Ga0.4375Al0.5625P/Ga0.8125Al0.1875P interface grown on Ga0.8125Al0.1875P(001) / HSE06 + SOC / conduction band step from Ga0.4375Al0.5625P to Ga0.8125Al0.1875P: 0.242 eV / valence band step from Ga0.8125Al0.1875P to Ga0.4375Al0.5625P: -0.219 eV / calculated band gap Eg of Ga0.4375Al0.5625P: 2.22 eV / calculated band gap Eg of Ga0.8125Al0.1875P: 2.24 eV
BaSnO3(100)/Rb2P3(111) interface / r2SCAN+rVV10 / ideal work of separation (W_sep): 0.819 J/m2 / minimum interfacial distance: 2.72 Å / interface dipole potential step ΔV: 1.88 eV